With r²SCAN+rVV10, we obtain for P2/c MgWO4(010) on P3221 SiO2(01-11) a work of separation of 0.659 J/m², a shortest distance across of 1.68 Å and an interface dipole of -0.878 eV.